Calculated properties

Compound	Symmetry	Case	Theory	Remark	Result
hexagonal boron nitride	-	$\mathrm{Be_{B}}$-$\mathrm{C_{N}}$ associate, at the measured lattice, charge 0, spin 1, about C2v symmetry, nucleus: B with 3 N at 1.44 to 1.45 Å, 3.74 Å from the atom with the most spin, mean of 2 alike	r2SCAN on HSE06 geometries	the ground state is unsure; in a test radical the isotropic part was over 25% off the all-electron value	isotropic ¹¹B hyperfine coupling a 3.58 MHz; axial ¹¹B hyperfine coupling b (A∥ = a + 2b) 1.05 MHz
Ta-doped InGaZnO$_{4}$ (R3m, 6.25% of Zn sites, 7.7×10²⁰ cm⁻³)	-	crystalline, separate Ga and Zn layers, periodic dopants (q = 0, site sym. m), undoped r2SCAN cell, w/o SOC	LAK on r2SCAN geometries	not checked against measurements	shift of the valence band edge on doping (aligned at the host's cores) -0.069 eV; spectral weight kept by the valence band edge 76 %; share of the valence band edge on Ta 0.1 %; shift of the conduction band edge on doping (aligned at the host's cores) -0.060 eV; spectral weight kept by the conduction band edge 99 %; share of the conduction band edge on Ta 0.5 %
fluorinated anatase TiO$_{2}$ (001) surface (4.7 terminal F/nm²) with 6.2 HF/nm² adsorbed	-	reaction HF(g) → HF(surface, split or whole), surface unit cell of 1.28 nm²	rev-vdW-DF2//r2SCAN+rVV10	not checked against measurements; a rebuilt layer, which a real surface needn't reach	mean reaction energy (from zero up to this coverage) -1.05 eV; mean reaction energy (from 4.7 per nm² up to this coverage) -0.91 eV
a-Ti$_{48}$Si$_{12}$O$_{40}$	-	rapidly cooled from the liquid state	DFT-PBEsol	a learned potential made the glass	shortest distance from Si to the nearest Si 2.28 Å; shortest distance from Si to the nearest O 2.67 Å; shortest distance from Si to the nearest Ti 2.39 Å; shortest distance from O to the nearest O 2.40 Å; shortest distance from O to the nearest Ti 1.81 Å; shortest distance from Ti to the nearest Ti 2.55 Å
atom of hydrogen bound to the silicon-terminated (111) face of CoSi$_{2}$ already covered with 5.4 cobalt atoms per square nanometer	-	1.12 nm² surface supercell	RPBE//rev-vdW-DF2	the same calculation in rev-vdW-DF2 missed its lab check on clean surfaces	formation energy (against H2(g)) -0.14 eV; change in adsorption energy from the clean surface (positive if weaker) 0.13 eV
O$_{3}$ on InP(100)-(2×2) whose top layer is P dimers, each capped by one H	-	molecular adsorbate, areal density 0.72 nm⁻²	rev-vdW-DF2//r2SCAN+rVV10	not checked against measurements; at best metastable, as a reacted form is lower in r2SCAN+rVV10; a bond of the surface opens	adsorption energy (negative if bound) -2.61 eV
surface reaction MoCl$_{5}$* + SiCl$_{3}$* → MoCl$_{4}$* + SiCl$_{4}$* on the Si-terminated (10-11) surface of hexagonal MoSi$_{2}$	-	-	optB88-vdW//rev-vdW-DF2	the same calculation in rev-vdW-DF2 missed its lab check; the surface itself rearranges; further bonds break past the saddle	activation barrier from the separately adsorbed reactants 0.93 eV
wurtzite GaN with Mg on 8.33% of the cation sites and Si on 8.33% of the cation sites	-	(0001) film at +2% biaxial strain, one quasi-random Ga40Mg4Si4N48 cell	r2SCAN+rVV10	not checked against measurements	static permittivity perpendicular to c (at fixed strain) 10.30; static permittivity along c (at fixed strain) 10.84
WF$_{6}$ on fluorinated MgO(111) exposing 13.1 bridging F per 100 Å²	-	molecular adsorbate, areal density 1.09 nm⁻²	r2SCAN+rVV10	-	shortest nonbonded distance from adsorbate W to surface F 3.48 Å; largest change in W-F bond length on adsorption 0.001 Å
a-HfO$_{2}$/a-SiO$_{2}$ between TiN(001) electrodes with 1.7 extra O atoms per nm²	-	N atom (bonded to 6 Ti at 2.07 to 2.12 Å; 3.0 Å from the defect's centre; 2.1 Å into the electrode from the electrode's outer plane against the amorphous HfO2) at an N vacancy (4.2 Å into the electrode from the electrode's outer plane against the amorphous HfO2) in a stack	DFT (r2SCAN)	one small model of the interface; the stack has a lower, rebuilt form	Bader charge of N (ground state) -1.88 e
a-GaZnO (Ga:Zn = 2:1)	-	O atom (neighbours Ga at 1.84 Å (which has 4 O), Ga at 1.90 Å (4 O), Ga at 1.90 Å (5 O)), defect-free, melt-quenched sample 7, broadened by 1 eV, energy scale aligned to the experimental peak of ZnO	LAK with a full core hole on r2SCAN geometries	such values missed their lab check; a learned potential made the glass	onset of the O K-edge absorption (where the cross-section reaches 0.25 Mb) 532.76 eV; centroid of the O K-edge absorption (over 528 to 548 eV) 539.11 eV; peak energy of the O K-edge absorption (1st of 4 peaks) 534.3 eV; peak energy of the O K-edge absorption (2nd of 4 peaks) 535.5 eV; peak energy of the O K-edge absorption (3rd of 4 peaks) 541.2 eV; peak energy of the O K-edge absorption (4th of 4 peaks) 544.3 eV
OH-terminated amorphous InGaZnO$_{4}$ (6.9 OH nm⁻²)	-	band of the symmetric Si-O stretch of O bonded to Ga and Si (mixed with the Ga-O stretch of O bonded to Ga and Si; one mode per cell) at the reacting site after the step O-H* + O-SiH2(NHtBu)* → (O)2SiH2* + tBuNH2 (earlier: SiH2(NHtBu)2 binds at O-H and loses NHtBu as tBuNH2), 1.2 nm² supercell	rev-vdW-DF2	such values missed their lab check in r2SCAN+rVV10; one small patch, and a learned potential made the glass; the product may have lower forms	harmonic wavenumber 917 cm-1
interstitial oxygen near the interface between amorphous Al$_{2}$O$_{3}$ and the underlying amorphous InGa$_{3}$Zn$_{2}$O$_{8}$	-	0.9 Å into the amorphous InGa3Zn2O8 from interface 2, bonded to 1 Al + 1 Ga + 1 O at charge +2, bonded to 1 Ga + 1 In + 1 Zn at charge -2	TASK	one site in one model; one charge is only metastable; the glass itself may hold the carrier; the defect moves or rebonds away from this site; the same calculation in HSE06 missed its lab check	transition level above valence band of amorphous InGa3Zn2O8 (+2/+1) -0.52 eV; transition level above valence band of amorphous InGa3Zn2O8 (+1/0) -0.06 eV
gallium(III) nitride	-	$\mathrm{Al_{Ga}}$-$\mathrm{Si_{Ga}}$ associate, charge +1, Cs symmetry, local vibrational mode: the 7th highest of 9 found about its light atoms, in a phonon gap	DFT (r2SCAN)	its lab check passed, but had no case like this; further local modes may be missing	isotope shift of the harmonic wavenumber (³⁰Si in place of ²⁸Si at the defect's Si) -3.8 cm-1
Ru$_{2}$Al$_{3}$	I4/mmm	Co diffusion via vacancies, at an Al lattice site with a paired Al vacancy, rich limits bounded by the pure elements or by spontaneously forming vacancies, no competing compounds included	RPBE on r2SCAN geometries	the same calculation in r2SCAN missed its lab check; an upper bound; diffusion in real samples may be far faster	activation energy of diffusion with equilibrium vacancies (Ru-rich) 2.49 eV; activation energy of diffusion with equilibrium vacancies (Al-rich) 3.61 eV
Ga at the coincidence interface of Cu(111) with N-terminated WC-type TaN(0001)	-	one solute atom per 0.66 nm², matched at 4:3 surface cells, rotated by 30°, TaN strained by -0.6% and -0.6%	DFT (r2SCAN)	not checked against measurements; an idealized interface, with no sites tried inside the TaN	segregation energy from a substitutional site in bulk Cu (negative if bound) (most stable site) -0.04 eV
the fourth intermediate in the aqueous cleavage of the Ge-N bond of GeF3-NH2 (a cluster model of the oxidised surface of a nitride of Ge) by HF2⁻	-	3 further explicit waters, etchant at 1 mol/L, associative path; at this point: adduct	ωB97M-V/SMD//B3LYP-D4	-	Ge-N Wiberg bond order (bond to the leaving group) 0.48; intrinsic atomic orbital charge on the central Ge 1.83 e; intrinsic atomic orbital charge on the leaving N -0.75 e; Ge-O Wiberg bond order (new bond) 0.54
4H-silicon carbide	-	$\mathrm{Al_{Si}}$-$\mathrm{O_{C}}$ associate, 4H polytype, charge 0, spin 1/2, on the hexagonal site of C and the quasi-cubic site of Si, about C1 symmetry, nucleus: Al with 1 O at 1.94 Å and 3 C at 1.95 to 1.97 Å, part of the defect, 3.31 Å from the atom with the most spin	DD-PBE0 on HSE06 geometries	the isotropic part lacks core polarization	isotropic ²⁷Al hyperfine coupling a 1.93 MHz; axial ²⁷Al hyperfine coupling b (A∥ = a + 2b) 1.81 MHz
antipolar Pbca phase of ZrO$_{2}$ with La substituted on 6.25% of the cation sites and 1.56% of the O sites vacant for charge compensation	-	polar-phase (111) in-plane lattice, ε$_{∥}$ = +1%, this phase in its lowest-energy epitaxial orientation, single quasirandom Zr$_{30}$La$_{2}$O$_{63}$ supercell	HSE06 on r2SCAN+rVV10 geometries	not checked against measurements	theoretical band gap (counting any defect levels) 5.11 eV
a-GaZnO (Ga:Zn = 5:1)	-	Ga atom (bonded to 4 O; 2.97 Å from the defect) at an O vacancy with one H 4.0 Å away (charge +1; as H on metal; the missing O was bonded to 3 Ga; the metals nearest to the vacant site are Ga at 1.7 Å, Ga at 2.1 Å, Ga at 2.4 Å, Ga at 3.0 Å and Ga at 3.4 Å)	HSE06 on r2SCAN geometries	such values missed their lab check; a learned potential made the glass; includes a lasting rearrangement of the glass	quadrupole coupling C_Q of ⁷¹Ga 41.9 MHz
purple gold	Fm-3m	Ge diffusion via vacancies, substitutional on the Al site, paired with V_Al	DFT (r2SCAN)	not checked against measurements; activation energies built on it missed their lab check	migration barrier (in all three dimensions) 1.15 eV; top of the highest hop in which the guest moves (above the lowest guest-vacancy pair) 1.15 eV
a-InGaZnO (In:Ga:Zn = 5:1:6)	-	Zn atom (with a share of the trapped electrons; neighbours O at 1.98, 2.00 and 2.00 Å; nearest metal Zn at 2.58 Å; 1.64 Å from the defect) at an O vacancy (charge 0; the missing O was bonded to 4 Zn; nearest metals Zn at 1.6 Å, Zn at 1.6 Å, Zn at 1.7 Å, Zn at 2.1 Å and Ga at 3.5 Å)	DFT (r2SCAN)	not checked against measurements; a learned potential made the glass; with the core hole its sign may differ	initial-state Zn 1s binding-energy shift (relative to its element's mean in the defect-free film) 0.81 eV; initial-state Zn 1s binding-energy shift (relative to the same atom without the defect) 0.75 eV
reaction Al(N(CH3)2)(dmap)* → Al(dmap)* + N(CH3)2* on Al/Cu-terminated η2-CuAl(001) (axes b < c < a)	-	dmap: 1-dimethylamino-2-propoxide	rev-vdW-DF2	this method puts whole depositions too far uphill	reaction energy (each species adsorbed separately) 0.36 eV
dissociation of adsorbed Mo(NH$_{3}$)P(PF$_{3}$)$_{3}$ into adsorbed Mo(NH$_{3}$)(PF$_{3}$)$_{3}$ and P on Mo/N-terminated β-Mo$_{2}$N(001)	-	-	rev-vdW-DF2	this method missed its lab check; the barrier may be too low, as DFT didn't follow the whole path	activation barrier from the adsorbed reactant 0.26 eV
CH$_{3}$CH(CH$_{3}$)OH adsorbed on (111)-oriented rhodium after prior adsorption of 1.9 C₅H₅ groups per nm²	-	1.57 nm² surface supercell	r2SCAN+rVV10//rev-vdW-DF2	the same calculation in rev-vdW-DF2 missed its lab check on clean surfaces; the slab's lower magnetic state isn't used; the clean surface's cell may differ in width	change in adsorption energy from the clean surface (positive if weaker) 0.17 eV
aqueous-phase hydrolysis of the Si-Ge linkage by H$_{3}$O⁺ in the SiH$_{3}$-GeH$_{3}$ cluster representing SiGe	-	3 extra explicit H2O, [etchant] = 1 M, direct route, no adduct	PBE0-D3(BJ)/SMD//B3LYP-D4	this method missed its lab check; probably too high, as the hydronium must stay beside the bond	Gibbs energy of the reactant complex relative to the separated reactants (25 °C) 30.9 kJ/mol; Gibbs energy of the transition state relative to the separated reactants (Si-O forms, Si-Ge breaks and 2 H transfers, 25 °C) 155.6 kJ/mol; Gibbs energy of the product complex relative to the separated reactants (25 °C) -2.4 kJ/mol
a-InGaZnO (In:Ga:Zn = 2:2:1)	-	random O atom, defects: none	r2SCAN with half a core hole	such values missed their lab check; a learned potential made the glass	centroid of the O K-edge absorption (over 528 to 548 eV, with 1 eV broadening, calibrated to ZnO's measured peak, mean over 64 sites) 538.76 eV; centroid of the O K-edge absorption (over 528 to 548 eV, with 1 eV broadening, calibrated to ZnO's measured peak, lowest of 64 sites) 538.13 eV; centroid of the O K-edge absorption (over 528 to 548 eV, with 1 eV broadening, calibrated to ZnO's measured peak, highest of 64 sites) 539.53 eV; scatter (1σ) of the centroid of the O K-edge absorption (over 64 sites) 0.31 eV; centroid of the O K-edge absorption (over 528 to 548 eV, with 1 eV broadening, calibrated to ZnO's measured peak, mean over the 11 sites where it's bonded to 2 In and 1 Ga) 538.57 eV; centroid of the O K-edge absorption (over 528 to 548 eV, with 1 eV broadening, calibrated to ZnO's measured peak, mean over the 5 sites where it's bonded to 2 In, 1 Ga and 1 Zn) 538.89 eV
a-InGaZnO (In:Ga:Zn = 10:1:1)	-	O atom (of a hydroxyl; neighbours In at 2.14 Å (which has 5 O), In at 2.17 Å (6 O); H at 0.966 Å; 0.97 Å from the defect) at interstitial H (charge +1; as a hydroxyl; nearest metals In at 2.8 Å, Zn at 2.8 Å, In at 2.9 Å, Ga at 3.4 Å and In at 3.7 Å)	LAK on r2SCAN geometries	such values missed their lab check; a learned potential made the glass; includes a lasting rearrangement of the glass; the sign means little, as η is near 1	quadrupole coupling C_Q of ¹⁷O -7.04 MHz; field-gradient asymmetry η 0.83
P42/nmc tetragonal Hf$_{0.5}$Zr$_{0.5}$O$_{2}$:(Sc,H), Sc on 3.12% of cation sites, H on 1.56% of anion sites	-	cell and ions relaxed to zero stress, single Zr$_{16}$Hf$_{15}$ScO$_{63}$H SQS cell	r2SCAN+rVV10	-	mean Born effective charge of Sc 3.94 e; mean Born effective charge of Hf 5.31 e; mean Born effective charge of Zr 5.40 e; mean Born effective charge of O -2.68 e; mean Born effective charge of H -0.98 e
pristine tetragonal W$_{2}$N (001), isostructural with β-Mo$_{2}$N	-	ordered monolayer of the phosphonic acid C18H39O3P (R-PO(OH)2 → RPO3H* + ½ H2, R = octadecyl), Γ = 3.64 molecules nm⁻², 2/cell	r2SCAN+rVV10 on rev-vdW-DF2 geometries	not checked against measurements; the uncoated surface has a lower, rebuilt form	reaction energy per molecule (from the uncoated surface and the gas, negative if favourable) -5.28 eV
Si(OEt)4 adsorbed on bare TiN(111), ending in Ti	-	coverage 0.68 per nm², reacted: split into SiC6H15O3 (on Ti) and C2H5O (on Ti), 1 Si-O bond opened	vdW-DF2	the same calculation in r2SCAN+rVV10 missed its lab check; other products may be lower	reactive adsorption energy from the gas (negative if exothermic) -3.91 eV
amorphous Ga-Zn oxide (Ga:Zn = 1:1)	-	O atom (bonded to 2 Ga and 1 Zn; 3.93 Å from the defect) at interstitial H (charge +1; as a hydroxyl; nearest metals Zn at 2.4 Å, Zn at 2.5 Å, Zn at 2.5 Å, Ga at 3.0 Å and Zn at 3.0 Å)	DFT (r2SCAN)	not checked against measurements; a learned potential made the glass; without the cell's charged background, about 0.2 eV higher per unit of positive charge; with the core hole its sign may differ	initial-state O 1s binding-energy shift (relative to its element's mean in the defect-free film) 0.01 eV; initial-state O 1s binding-energy shift (relative to the same atom without the defect) 0.15 eV